Calculations on the Pt_Ga defect in gallium(III) nitride (charge +1, spin 1, about Cs symmetry, nucleus: Ga with 4 N at 1.94 to 1.95 Å, 3.28 Å from the atom with the most spin, mean of 2 alike) with DD-PBE0 on HSE06 geometries (remark: the ground state is unsure) yield an e²qQ/h for ⁶⁹Ga of 5.96 MHz and a spin-up minus spin-down electron count in the atom's Voronoi cell of 0.007 electrons.